DFT results

the gas-phase dissociation Pd(allyl)F⁺ → Pd(allyl) + F⁺ was studied in ωB97M-V//ωB97X-D3(BJ) (remark: not checked against measurements), where its dissociation energy at 0 K equals 12.94 eV. Within r2SCAN+rVV10, a vacuum-separated ZrO2 (110) slab containing 8 cation layers and constructed from the monoclinic structure (space group P21/c) (with 1 HCl taken up on each face per 39 Å² cell) (remark: the same calculation in HSE06 missed its lab check; sensitive to the arrangement of H; the k-mesh can miss a band edge) is found to have an ionisation energy from the bulk band edge (mean of both faces) of 8.14 eV. Within rev-vdW-DF2, the CH3CH2CH adsorbate on the Co/Si-terminated CoSi(100) facet is found to have an adsorbate net charge from Bader charge analysis of -0.78 e, a change in work function due to adsorption of one adsorbate per 1.17 nm² of -0.47 eV and an upper end of the adsorbate's harmonic vibrational spectrum of 3021 1/cm. Within ωB97M-V//ωB97X-D3(BJ), the gas-phase fragmentation of GeClI⁺ to I⁺ and neutral GeCl (remark: not checked against measurements) is found to have a dissociation energy at 0 K of 3.54 eV. Within ωB97X-D3(BJ), gaseous Se(SH) (name: (sulfanyl)selenium) is found to have a q_Hirshfeld(Se) of -0.06 e, a Hirshfeld charge on the SH ligand of 0.06 e, a Se Hirshfeld spin population of 0.74 and a Hirshfeld spin population on the sulfanyl ligand of 0.25. Within r2SCAN-D4/SMD//B3LYP-D4, Ge-O bond breaking by HF2⁻(aq) in GeO2 modeled as a Ge(OH)3-OGe(OH)3 cluster (3 further explicit waters, etchant at 1 mol/L, associative path) (remark: this method missed its lab check) is found to have a Gibbs free energy of the product complex relative to the separated reactants at 25 °C of -5.5 kJ mol⁻¹. Within r2SCAN+rVV10, Cu3Pt surface alloy on Cu(100), confined to the top layer (remark: the added element's arrangement is assumed) is found to have a work function φ of 5.0 eV. gaseous W(CO)4(NH3) (name: amminetetracarbonyltungsten) was studied in ωB97X-D3(BJ), where its zero point energy (ZPE) equals 1.950 eV. amidine formation on Rh(111) via Me-amd(ad) + N2H4(ad) → HMe-amd(ad) + NH2NH(ad) (HMe-amd: N,N'-dimethylacetamidine, Me-amd: N,N'-dimethylacetamidinate) was studied in harmonic transition-state theory on optB88-vdW//rev-vdW-DF2 (remark: the same calculation in rev-vdW-DF2 missed its lab check on barriers), where its log10 of the site-normalized forward rate constant in s⁻¹ at unit coverages, 200 °C equals 6.4, its log10 of the site-normalized forward rate constant in s⁻¹ at unit coverages, 300 °C equals 7.1, its log10 of the site-normalized forward rate constant in s⁻¹ at unit coverages, 400 °C equals 7.6 and its log10 of the reverse rate constant in s⁻¹ at 300 °C, per site at unit coverages equals 7.0. Within LAK, Sr3Au2 (space group R-3, #148) (r2SCAN structure) is found to have a ballistic conductance per unit area across the (0001) plane of 0.258 ×10¹⁵ S/m², a ballistic conductance per unit area across the (10-10) plane of 0.195 ×10¹⁵ S/m², a ballistic conductance per unit area across the (11-20) plane of 0.196 ×10¹⁵ S/m² and a ballistic conductance per unit area across the (10-11) plane of 0.209 ×10¹⁵ S/m². Within B3LYP-D4/C-PCM, the first transition state in the aqueous cleavage of the Si-H bond of SiH(SiH3)2-H (a cluster model of silicon) by F⁻ (3 further explicit waters, etchant at 1 mol/L, associative path; at this point: Si-F forms) is found to have a Si–H(leaving group) distance of 1.485 Å, an unsigned wavenumber of the imaginary mode of 100 1/cm, a length of the partially formed Si-F bond of 2.178 Å and an attack angle relative to the bond to the leaving group of 82 °. The Ge_{Ga}-F_{N} associate in α-GaN (charge +1, atom: F with 3 Ga at 2.01 to 2.05 Å and 2 N at 2.60 Å, part of the defect) was studied in r2SCAN ΔSCF (remark: such values missed their lab check, which had only other elements), where its F 1s binding energy minus that of fluorine substituting for nitrogen in charge state +2 equals -1.12 eV, its initial-state F 1s binding-energy shift with respect to the F_N defect with charge +2 equals -1.25 eV and its final-state screening term in ΔE_B(F 1s) relative to F_N(q = +2) equals 0.13 eV.